[r2SCAN+rVV10//rev-vdW-DF2] CO adsorbed on the Mo(321) surface precovered with 18.9 × 10^14 O atoms/cm², supercell area of 1.11 nm² (remark: the same calculation in rev-vdW-DF2 missed its lab check on clean surfaces; the surface itself rearranges; the layer rearranges into a higher form than its reference, and a lower one may exist; an adsorbed state may be short-lived; the layer has a lower arrangement that the search missed; may include a further rebuilding of the surface): energy of adsorption (negative = exothermic) = -0.99 eV, ΔE_ads relative to the clean surface (positive = weaker adsorption) = 1.43 eV